First-principles data

## 3C-silicon carbide, hafnium on the carbon site, q = +2, Hf displaced from the lattice site on relaxation, similar to a vacancy–interstitial complex
r²SCAN + T-matrix results
remark: not checked against measurements; the defect's scattering is probably a little low; a charged defect's resonance can depend on the cell's size
frequency of the lowest phonon-scattering resonance, sharp or broad, determined from scattering phase shifts: 3.8 THz

## carbon (C) (space group Fd-3m), substitutional oxygen dopant, charge state -1, 1 unpaired electron
r²SCAN + T-matrix results
remark: not checked against measurements; leaves out scattering by the defect's spin or reorientation; rough, as its spin state depends on the k-points
frequency of the lowest phonon-scattering resonance, sharp or broad, determined from scattering phase shifts: 9.7 THz